Simulation summary

| compound | space group | system | method | result |
|---|---|---|---|---|
| PuRu3B2 | P6/mmm | (0001) surface, ending in half a plane of PuB2 over 3 Ru | r²SCAN | outward displacement of the outermost Pu atoms relative to the slab centre 0.09 Å; outward displacement of the outermost B atoms relative to the slab centre -0.22 Å |
| YAgSb2 (102) | P4/nmm | top layer AgSb, then Y | r²SCAN | outward displacement of the outermost Ag atoms relative to the slab centre -0.34 Å; outward displacement of the outermost Sb atoms relative to the slab centre 0.14 Å |